First-principles data

The (Vac_Ga + Mn_Ga) complex in wurtzite gallium nitride in P63mc (charge +1, spin 2, about C1 symmetry, nucleus: Ga with 4 N at 1.92 to 1.95 Å, 5.57 Å from the atom with the most spin) was studied in DD-PBE0 on HSE06 geometries (remark: a state with opposed spins is lower; the ground state is unsure), where its e²qQ/h for ⁶⁹Ga equals 11.6 MHz and its ∫(ρ↑ − ρ↓) dV over the atom's Voronoi cell equals -0.005 electrons.